Calculated properties

Within SCAN, BaGe2Te3 (P-3m1) is found to have a computed Eg of 1.01 eV.